DFT results

NbTe2 (P63/mmc) by PBE+D3(BJ) => lowest q = 0 optical phonon frequency ν_opt (minus sign if imaginary) 31.76 cm⁻¹
monoclinic InS (C2/m) by PBE+D3(BJ) => lowest q = 0 optical phonon frequency ν_opt (minus sign if imaginary) 53.29 cm⁻¹
tetragonal Ba2InO6Ta (P4/mmm) by DFT (PBE) => lowest q = 0 optical phonon frequency ν_opt (minus sign if imaginary) -151.4 cm⁻¹, ε_∞ (isotropic average) 4.901, directionally averaged long-wavelength refractive index 2.214
trigonal Al10MoW (P312) by EAM (force field) => lowest q = 0 optical phonon frequency ν_opt (minus sign if imaginary) 46.40 cm⁻¹
HfPd2 (I4/mmm) by r2SCAN meta-GGA => lowest q = 0 optical phonon frequency ν_opt (minus sign if imaginary) 133.4 cm⁻¹
rhombohedral As2SeTe2 (R3m), lattice fixed to that of As2Te2S by SevenNet-l3i5+D3(BJ) (machine-learned potential) => lowest q = 0 optical phonon frequency ν_opt (minus sign if imaginary) 47.27 cm⁻¹
trigonal C8GeSi7 (P3m1) by PET-OMat-S (machine-learned potential) => lowest q = 0 optical phonon frequency ν_opt (minus sign if imaginary) 95.34 cm⁻¹
tetragonal FeMn2Pd (P4/mmm) by SevenNet-l3i5 (machine-learned potential) => lowest q = 0 optical phonon frequency ν_opt (minus sign if imaginary) 117.5 cm⁻¹
orthorhombic CHf2N2V (Immm) by PET-MAD-S 1.6 (machine-learned potential) => lowest q = 0 optical phonon frequency ν_opt (minus sign if imaginary) 132.4 cm⁻¹
trigonal MoW2 (P-3m1), ε_biax = -1.5% in the (0001) plane by EAM (force field) => lowest q = 0 optical phonon frequency ν_opt (minus sign if imaginary) 147.7 cm⁻¹
rutile SnO2 (P42/mnm) by SCAN => lowest q = 0 optical phonon frequency ν_opt (minus sign if imaginary) 127.5 cm⁻¹
orthorhombic Co4Fe3Ni4Pt (Pmm2) by SevenNet-0 (machine-learned potential) => lowest q = 0 optical phonon frequency ν_opt (minus sign if imaginary) 67.38 cm⁻¹
S2W, two-dimensional structure, biaxially strained in plane by +1.6% by r2SCAN meta-GGA => lowest q = 0 optical phonon frequency ν_opt (minus sign if imaginary) 289.6 cm⁻¹
Ge2SSe, two-dimensional structure by DFT (PBEsol) => lowest q = 0 optical phonon frequency ν_opt (minus sign if imaginary) 74.96 cm⁻¹
K2Na2OCl2 (I4/mmm) by DFT (PBEsol) => lowest q = 0 optical phonon frequency ν_opt (minus sign if imaginary) -55.44 cm⁻¹
trigonal AlInN2 (P3m1), ε_biax = +1% in the (0001) plane by DFT (PBEsol) => lowest q = 0 optical phonon frequency ν_opt (minus sign if imaginary) 145.0 cm⁻¹